IrHBr4 (space group C2/c) by r2SCAN+rVV10 shifted to the HSE06 gap -> refractive index n (λ → ∞) 2.11, optical permittivity ε_opt 4.45, RI at 589 nm 2.21, birefringence in the long-wavelength limit 0.179, Δn(589 nm) 0.208, constringence 13
C11H20N2O2 (space group Pc) by r2SCAN+rVV10 shifted to the HSE06 gap -> refractive index n (λ → ∞) 1.57, optical permittivity ε_opt 2.47, RI at 589 nm 1.59, birefringence in the long-wavelength limit 0.102, Δn(589 nm) 0.110, constringence 57
Tl2Zr3OF12 (space group R-3m) by r2SCAN shifted to the HSE06 gap -> refractive index n (λ → ∞) 1.73, optical permittivity ε_opt 2.98, RI at 589 nm 1.75, birefringence in the long-wavelength limit 0.014, Δn(589 nm) 0.015, constringence 47
CuWO4 (space group P-1) by r2SCAN shifted to the HSE06 gap -> refractive index n (λ → ∞) 2.01, optical permittivity ε_opt 4.03, RI at 589 nm 2.06, birefringence in the long-wavelength limit 0.152, Δn(589 nm) 0.178, constringence 24
CaAgCl4 (space group I4_1md) by r2SCAN+rVV10 shifted to the HSE06 gap -> refractive index n (λ → ∞) 2.19, optical permittivity ε_opt 4.78, RI at 589 nm 3.09, birefringence in the long-wavelength limit 0.043, Δn(589 nm) 0.449, direct absorption edge (α = 1 μm⁻¹) 1.72 eV
RbAu3S2 (space group P-3m1) by r2SCAN+rVV10 shifted to the HSE06 gap -> refractive index n (λ → ∞) 2.51, optical permittivity ε_opt 6.31, RI at 589 nm 2.76, birefringence in the long-wavelength limit 0.250, Δn(589 nm) 0.397, direct absorption edge (α = 1 μm⁻¹) 2.73 eV
Pb4(CO3)Cl6·H2O (space group P2_1/m) by r2SCAN shifted to the HSE06 gap + spin-orbit coupling -> refractive index n (λ → ∞) 2.15, optical permittivity ε_opt 4.62, RI at 589 nm 2.23, birefringence in the long-wavelength limit 0.074, Δn(589 nm) 0.083, constringence 19
BaAg2Se2 (space group C2/c) by r2SCAN+rVV10 shifted to the HSE06 gap -> refractive index n (λ → ∞) 2.54, optical permittivity ε_opt 6.44, RI at 589 nm 2.82, birefringence in the long-wavelength limit 0.165, Δn(589 nm) 0.321, direct absorption edge (α = 1 μm⁻¹) 2.26 eV